Simulation summary

CPb₂ (space group I4̄m2) by MS2 → density of states within about 0.2 eV of the Fermi level 0.501 states/eV per atom
SrPt2Hg3 (space group P6/mmm), on the lattice of SrPt2Zn3 by DFT (PBEsol) → density of states within about 0.2 eV of the Fermi level 0.379 states/eV per atom
AgInSnTi (space group Pmmm), at the lattice parameters of ZrAgInSn by vdW-DF-cx → density of states within about 0.2 eV of the Fermi level 0.551 states/eV per atom, mean Fermi velocity 4.191 10⁵ m/s
Sn4Si3C (space group P3m1), +2.25% biaxial strain in the (0001) plane by GAM → density of states within about 0.2 eV of the Fermi level 0.089 states/eV per atom, energy relative to the unstrained cell 10.21 meV/atom, mean in-plane stress, positive in tension 2.945 GPa
CuNb₂Sb₃ (space group P4̄m2) by DFT-LDA → density of states within about 0.2 eV of the Fermi level 0.550 states/eV per atom
AgCu₄Pt₄Ti (space group Pmmm) by r2SCAN meta-GGA → density of states within about 0.2 eV of the Fermi level 0.481 states/eV per atom
HfNV₂ (space group P4/nmm), at the lattice parameters of HfTa₂N by DFT (PBEsol) → density of states within about 0.2 eV of the Fermi level 0.936 states/eV per atom, spin polarisation near the Fermi level 5.26 %, largest spin moment on one atom 0.501 μB
IrMgRhZr (space group F4̄3m) by TPSS → density of states within about 0.2 eV of the Fermi level 0.246 states/eV per atom, mean Fermi velocity 4.205 10⁵ m/s
Au₅Nb (space group Cmmm), uniaxially strained by -1.6% along [001] by r2SCAN+D3(BJ) → density of states within about 0.2 eV of the Fermi level 0.769 states/eV per atom, energy relative to the unstrained cell 0.567 meV/atom, uniaxial stress, positive in tension -0.787 GPa
Cu3Ge (space group I4/mmm) by DFT (PBEsol) → density of states within about 0.2 eV of the Fermi level 0.261 states/eV per atom, mean Fermi velocity 8.470 10⁵ m/s, Drude plasma energy (mean over directions) 7.025 eV, Drude plasma energy (in the basal plane) 7.479 eV, Drude plasma energy (along c) 6.013 eV, resistivity times mean free path, ρλ (mean over directions) 9.615 10⁻¹⁶ Ω m²
IrRu₃ (space group P6₃/mmc) by HSE06 hybrid DFT (remark: doubtful) → density of states within about 0.2 eV of the Fermi level 0.642 states/eV per atom
Br₂I₂MoO (space group C2/m) by MS-PBEl → density of states within about 0.2 eV of the Fermi level 0.293 states/eV per atom
La4IrZn3 (space group P4/mmm) by BEEF-vdW → density of states within about 0.2 eV of the Fermi level 0.856 states/eV per atom
AlAuTi (space group I4mm) by HSE12s → density of states within about 0.2 eV of the Fermi level 0.424 states/eV per atom, mean Fermi velocity 5.493 10⁵ m/s
Ti5AlC2 (space group P-6m2), on the lattice of Zr5AlC2 by SCAN → density of states within about 0.2 eV of the Fermi level 0.800 states/eV per atom
Ir₃Pd (space group R3̄m) by MVS → density of states within about 0.2 eV of the Fermi level 0.892 states/eV per atom, mean Fermi velocity 5.581 10⁵ m/s
Hf₄InRh (space group P4/mmm) by DFT-LDA → density of states within about 0.2 eV of the Fermi level 0.691 states/eV per atom
GeNiPd (space group P4/nmm), +1.5% biaxial strain parallel to (110), zero out-of-plane strain by MGGAC → density of states within about 0.2 eV of the Fermi level 0.174 states/eV per atom
ordered Ge₀.₅Si₂.₅C (space group Amm2) by DFT-LDA → density of states within about 0.2 eV of the Fermi level 0.141 states/eV per atom
MnNb₂Ta (space group Immm), at the lattice parameters of HfNb₂Mn by DFT (PBEsol) → density of states within about 0.2 eV of the Fermi level 0.658 states/eV per atom, mean Fermi velocity 4.889 10⁵ m/s
Ge₂Zr (space group Fddd) by HSE06 hybrid DFT → density of states within about 0.2 eV of the Fermi level 0.290 states/eV per atom
Hf₃NZr (space group Pm3̄m) by r2SCAN meta-GGA → density of states within about 0.2 eV of the Fermi level 0.795 states/eV per atom, Drude plasma energy (mean over directions) 4.255 eV, resistivity times mean free path, ρλ (mean over directions) 11.25 10⁻¹⁶ Ω m²
Mo₃Sb₂V₃ (space group R32) by TM → density of states within about 0.2 eV of the Fermi level 0.634 states/eV per atom
Sc2RuNi (space group Fm-3m) by DFT (PBEsol) → density of states within about 0.2 eV of the Fermi level 0.434 states/eV per atom, mean Fermi velocity 4.332 10⁵ m/s, shear modulus (Hill average) 59.94 GPa, Young's modulus (Hill average) 157.3 GPa, elastic constant C11 216.0 GPa, elastic constant C12 101.6 GPa